vdW-DF-cx predicts that O2BrF in Cc, #9 has a volume of 14.6 Å^3/atom.